| Crystal | Space group | Case | Method | Remark | Result |
|---|---|---|---|---|---|
| triclinic Mg₂Pb₂TeSSe₂ | P1̄ | - | LAK | doubtful: it includes the strain energy of another functional's geometry | formation energy per atom -0.85 eV per atom |
| orthorhombic lead cadmium sulfide (Pb₂CdS₃) | Cmcm | (001)-oriented surface, film thickness 8.7 Å | GGA-PBEsol | - | ionisation energy 4.64 eV |
| tetragonal Bi₂CuO₄ (copper bismuth oxide) | P4/ncc | Si atom occupying a Cu lattice site (Si_Cu), 1 in every 4 substituted | GGA-PBEsol | not the ground state | substitutional energy -3.08 eV |
| delafossite CuAlO2 | R-3m | In substituting for Al, 1 in 13 | DD-RSH-CAM | - | calculated largest gap near EF 4.229 eV; calculated ε(lowest unoccupied) − ε(highest occupied) 4.229 eV |